Simulation summary

- Pd2Sc2Si [C2/c]: DFT (r2SCAN) elastic stiffness constant C11 192 GPa, elastic stiffness constant C12 107 GPa, elastic stiffness constant C13 92.7 GPa, elastic stiffness constant C22 159 GPa, elastic stiffness constant C23 101 GPa, elastic stiffness constant C33 196 GPa